DFT results

A pair made of carbon replacing oxygen and fluorine replacing oxygen in ordered Hf0.5Zr0.5O2 in Pc (polar orthorhombic phase, Hf and Zr in alternate (001) planes, charge 0, spin 1/2, on the O site with 1 Hf and 2 Zr at a mean 2.11 Å and the O site with 2 Hf and 2 Zr at a mean 2.19 Å, about C1 symmetry, nucleus: Zr with 6 O at 2.04 to 2.32 Å and 1 C at 2.22 Å, 2.22 Å from the atom with the most spin) was studied in r²SCAN on HSE06 geometries (remark: this charge is never the stable one; the isotropic part is numerically unsure by about 3 MHz; the isotropic part lacks core polarization; in a test radical the isotropic part was over 25% off the all-electron value), where its isotropic ⁹¹Zr hyperfine coupling a equals -32.0 MHz. Mercury replacing zirconium in m-ZrO2 (charge -1, spin 1/2, about C1 symmetry, nucleus: Zr with 7 O at 2.06 to 2.29 Å, 2.11 Å from the atom with the most spin) was studied in r²SCAN on HSE06 geometries (remark: this charge is never the stable one; the isotropic part is numerically unsure by about 3 MHz; the isotropic part lacks core polarization; in a test radical the isotropic part was over 25% off the all-electron value), where its isotropic ⁹¹Zr hyperfine coupling a equals 7.55 MHz.